gaseous Te(NMe2)(OH) (name: (dimethylamido)(hydroxo)tellurium) was studied in PBE0-D3(BJ)//ωB97X-D3(BJ) (remark: not checked against measurements), where its vertical ionization energy equals 8.07 eV, its adiabatic ionization energy equals 7.38 eV, its adiabatic electron affinity equals 0.73 eV and its anion vertical detachment energy equals 2.00 eV. gaseous AsH2(OH) (name: hydroxyarsine) was studied in CCSD(T)//ωB97X-D3(BJ) (remark: not checked against measurements), where its vertical ionization energy equals 10.46 eV and its adiabatic ionization energy equals 9.45 eV. gaseous Pd(allyl)(NH2) (name: (allyl)(amido)palladium) was studied in PBE0-D3(BJ)//ωB97X-D3(BJ) (remark: not checked against measurements), where its vertical ionization energy equals 7.83 eV, its adiabatic ionization energy equals 7.34 eV, its vertical electron affinity equals 0.13 eV, its adiabatic electron affinity equals 0.63 eV and its anion vertical detachment energy equals 1.04 eV. Within PBE0-D3(BJ)//ωB97X-D3(BJ), gaseous InH(NEtMe) (name: (ethylmethylamido)hydridoindium) (remark: not checked against measurements) is found to have a vertical ionization energy of 7.41 eV, an adiabatic ionization energy of 6.23 eV, a vertical electron affinity of 1.02 eV, an adiabatic electron affinity of 1.58 eV and an anion vertical detachment energy of 1.86 eV. Within r²SCAN-D4//ωB97X-D3(BJ), gaseous ZnMe2(thf) (name: dimethyl(tetrahydrofuran)zinc) (remark: not checked against measurements) is found to have a vertical ionization energy of 8.45 eV and an adiabatic ionization energy of 7.41 eV. gaseous RhCl(OH) (name: chloro(hydroxo)rhodium) was studied in CCSD(T)//ωB97X-D3(BJ) (remark: not checked against measurements), where its vertical ionization energy equals 9.88 eV, its adiabatic ionization energy equals 9.66 eV, its vertical electron affinity equals 2.60 eV, its adiabatic electron affinity equals 2.71 eV and its anion vertical detachment energy equals 2.91 eV. Within CCSD(T)//ωB97X-D3(BJ), gaseous BCl3(SMe2) (name: trichloro(dimethyl sulfide)boron) (remark: not checked against measurements) is found to have a vertical ionization energy of 10.48 eV, an adiabatic ionization energy (the cation is in loosely held pieces) of 9.02 eV, an adiabatic electron affinity (the anion is in loosely held pieces) of 0.88 eV and an anion vertical detachment energy (the anion is in loosely held pieces) of 4.50 eV. gaseous GaMe3(PMe3) (name: trimethyl(trimethylphosphine)gallium) was studied in B2GP-PLYP-D3(BJ)//ωB97X-D3(BJ) (remark: not checked against measurements), where its vertical ionization energy equals 8.52 eV and its adiabatic ionization energy equals 7.41 eV.